Within RPBE, F diffusion along the (11-22)[1-100] symmetric tilt grain boundary in hcp Ru (remark: the same calculation in r2SCAN missed its lab check) is found to have a segregation energy from the energetically most favorable site in bulk ruthenium (negative if exothermic) of -0.92 eV.